Within DFT (r2SCAN), YCu11Al (C2/m) is found to have a CIE L* of 84, a CIELAB a* of 5, a b* coordinate in CIELAB colour space of 4 and a CIELAB chroma of 6.
Rb2Ni2PuS4 (C2/m) was studied in DFT (r2SCAN), where its 4p-projected electron count per Rb site in the occupied bands equals 6.0, its centroid of the occupied Rb 4p PDOS (EF = 0) equals -12.01 eV, its 3d-projected electron count per Ni site in the occupied bands equals 8.7, its centroid of the occupied Ni 3d PDOS (EF = 0) equals -2.25 eV, its 6d-projected electron count per Pu site in the occupied bands equals 2.3 and its 5f-projected electron count per Pu site in the occupied bands equals 5.3.
SrAu6In4 (P-6) was studied in DFT (r2SCAN), where its ε1 at 633 nm equals -15 and its imaginary part of the relative permittivity at 633 nm equals 13.
Within DFT (r2SCAN), Nb2CrRu (Fm-3m) is found to have an average Bader volume of Nb of 14.1 Å^3, an average Bader volume of Cr of 13.3 Å^3 and an average Bader volume of Ru of 19.5 Å^3.
Y2MgZrN (P4/mmm) was studied in DFT (r2SCAN), where its absorption cross section per particle volume (C_abs/V) for a small sphere immersed in water, 400 to 700 nm equals 17 μm²/μm³ and its absorption cross section per particle volume (C_abs/V) for a small sphere immersed in water, 700 to 1350 nm equals 7.3 μm²/μm³.
Within DFT (r2SCAN), Pa2N2Po (I4/mmm) is found to have an absorption cross section per particle volume (C_abs/V) for a small sphere immersed in water, 400 to 700 nm of 5.9 μm²/μm³ and an absorption cross section per particle volume (C_abs/V) for a small sphere immersed in water, 700 to 1350 nm of 4.1 μm²/μm³.
Within r2SCAN+rVV10, MgSnN (C2/m) is found to have an average Bader volume of Mg of 5.1 Å^3, an average Bader volume of Sn of 29.5 Å^3 and an average Bader volume of N of 19.2 Å^3.
Within DFT (r2SCAN), CsRbMgPb (Ama2) is found to have a conduction-band effective mass along a of 0.12 m0, an electron effective mass along the c axis of 0.14 m0 and an electron effective mass along the b axis of 0.16 m0.
KHgCrCl6 (P-31c) was studied in r2SCAN+U+rVV10 shifted to the HSE06 gap, where its long-wavelength index of refraction equals 1.83, its ε∞ equals 3.33, its n(589 nm) equals 1.87, its static electronic birefringence equals 0.058, its Δn at 589 nm equals 0.068 and its Abbe number equals 23.
Within r2SCAN+rVV10, K8PuO6 (R-3) is found to have a 2p-projected electron count per O site in the occupied bands of 4.9 and a centroid of the occupied O 2p PDOS (EF = 0) of -3.28 eV.
Within DFT (r2SCAN), V2CrMn (Fm-3m) is found to have a ΔEf of -0.12 eV atom⁻¹.
Y6GeS4 (Cmcm) was studied in DFT (r2SCAN), where its cell volume per atom equals 22.8 Å³/atom.
Within r2SCAN+U shifted to the HSE06 gap, Li3Mn3Ti2O10 (P-1) is found to have a long-wavelength index of refraction of 2.12, an ε∞ of 4.49, a n(589 nm) of 2.21, a static electronic birefringence of 0.192, a Δn at 589 nm of 0.236 and an Abbe number of 14.
Within DFT (r2SCAN), HfTiGa2 (I41md) is found to have a net magnetization of 0.00 μB/atom.
Within DFT (r2SCAN), HfZrW4 (F-43m) is found to have a reflectance at 450 nm of 62 %, a reflectance at 550 nm of 59 %, a reflectance at 633 nm of 58 % and a reflectance at 650 nm of 58 %.
Within DFT (r2SCAN), Sc4CuAuC2 (P-6m2) is found to have a 3d-projected electron count per Sc site in the occupied bands of 1.8, a 3d-projected electron count per Cu site in the occupied bands of 9.7, a centroid of the occupied Cu 3d PDOS (EF = 0) of -3.22 eV, a 5d-projected electron count per Au site in the occupied bands of 9.7, a centroid of the occupied Au 5d PDOS (EF = 0) of -5.10 eV and a 2p-projected electron count per C site in the occupied bands of 3.5.